amorphous InGaZnO₄ with a low mass density of 5.24 g cm⁻³, O atom (neighbours Ga at 1.81 Å (which has 3 O), Ga at 1.94 Å (5 O), In at 2.11 Å (5 O); 4.58 Å from the defect) at an O vacancy holding one H (charge 0; as H on metal; the missing O was bonded to 1 In and 2 Zn; nearest metals Zn at 1.9 Å, In at 2.4 Å, Zn at 2.9 Å, Ga at 3.1 Å and Ga at 3.4 Å) by LAK on r2SCAN geometries (remark: a learned potential made the glass; the structure isn't a minimum in HSE06; this form is never the stable one in HSE06) → net s spin on the atom (in its PAW sphere) 0.004 electrons, net p spin on the atom (in its PAW sphere) 0.056 electrons